Calculated properties

Task: estimate the DFT-LDA result for a neutral platinum-on-germanium antisite (site 1 of 4) in monoclinic Pt4Ni4Ge5Si3 (space group Cm) (32-atom supercell, referenced to the pure elements) (remark: doubtful: it includes the strain energy of another functional's geometry).
Answer: defect formation energy 0.87 eV

Q: What does PET-MAD-S 1.6 (machine-learned potential) give for arsenic replacing nitrogen (site 4 of 8) in orthorhombic YSc6GaN8 (space group Pmm2) (1-in-16 replacement)?
A: The substitution energy is 4.41 eV.

Task: estimate the PET-OMAD-S (machine-learned potential) result for the (101) face of tetragonal MoCu (space group P4/mmm) (8.7 Å slab).
Answer: surface energy 2.23 J/m²

Q: What does r2SCAN meta-GGA give for the (100) surface of La5CoAu2 (space group Pbam) (4.5 Å film)?
A: The surface energy is 0.70 J/m².

Task: estimate the HSE06 hybrid DFT result for Cs2CaClI3 (space group Immm).
Answer: volume 47.2 Å³ per atom

Q: What does HSE06 hybrid DFT give for Br substituting for O (3-fold site) in HfO2 (space group Pca21) (1 in 16)?
A: The computed widest gap near the Fermi level is 3.855 eV, the computed gap between filled and empty levels is 1.139 eV, the net spin moment of the cell is 1 μB and the largest spin moment on one atom is 0.197 μB.
Experimentally, undoped HfO2 (phase not stated) has a band gap of 6.0 eV.

Task: estimate the r2SCAN meta-GGA result for the neutral silicon vacancy (site 1 of 3) in tetragonal La2RuNi3Si4 (space group P-4m2) (30-site supercell).
Answer: mean outward shift of the defect site's first shell of neighbours 0.055 Å and largest shift of a host atom 0.113 Å

Task: estimate the HSE06 hybrid DFT result for orthorhombic Pd3Cu3Sn2 (space group Pmmm).
Answer: computed band gap 0.00 eV

Q: What does rVV10 give for monoclinic NbWSnS6 (space group Cm)?
A: The density of states within about 0.2 eV of the Fermi level is 0.412 states/eV per atom.

Task: estimate the EAM (force field) result for Pt3Ti2NiAl9 (space group R3).
Answer: highest zone-centre vibration of the computed cell 314.5 cm⁻¹

Q: What does GGA-PBEsol give for orthorhombic Pd3Au2Al (space group Cmmm)?
A: The energy of formation is -0.47 eV per atom.

Q: What does GGA-PBEsol give for rhombohedral Ba2SrCa (space group R3m)?
A: The lowest optical phonon at the zone centre (negative if imaginary) is 24.09 cm⁻¹.

Q: What does r2SCAN meta-GGA give for a neutral carbon interstitial in tetragonal Pd7Au6Sn3 (space group P4/mmm) (32-site supercell)?
A: The largest shift of a host atom is 0.370 Å.

Q: What does r2SCAN meta-GGA give for hexagonal MoSeTe (space group P6_3mc)?
A: The computed band gap is 0.77 eV.

Q: What does HSE06 hybrid DFT give for the (100) face of tetragonal CaPtPdGa2 (space group P4/nmm) (4.1 Å slab)?
A: The density of states within about 0.2 eV of the Fermi level is 0.362 states/eV per atom.

Q: What does r2SCAN meta-GGA give for orthorhombic BaMg5Pt2 (space group Immm)?
A: The energy of formation is -0.61 eV per atom.